Formula, Symmetry, Functional, Remark, Energy of mixing from Ba3CaRu2O9 and Ba3CaFe2O9 in the P-3m1 structure [meV/atom]
RuFeCaBa3O9, "P3m1, no. 156", r2SCAN meta-GGA, doubtful: two programs disagree under PBEsol, -34.65